Hf3Si3N8 [C2, monoclinic], In_Si defect (site 2 of 2), 1-in-6 replacement; LDA (remark: doubtful: it includes the strain energy of another functional's geometry); substitutional energy: 2.50 eV
hexagonal YH3O3(0001), film thickness 5.2 Å; r²SCAN; ionization energy: 5.77 eV